Calculated properties

PBEsol on r²SCAN geometries gives platinum diffusion via vacancies in WC (space group P-6m2) (on W's site, paired with a vacancy of W) (remark: the same calculation in r2SCAN missed its lab check) a Q at fixed vacancy concentration of 3.27 eV.